Computed values

GeTe (R3m), brittle cleavage parallel to the (112̄0) crystallographic plane, polar rhombohedral structure, with a stepped cut in a cell of 6.08 × 8.81 Å at 94° / PBEsol on rescaled r2SCAN geometries (remark: not checked against measurements) / relaxed work of separation (both faces together, for the lowest structure found in r2SCAN): 0.847 J/m²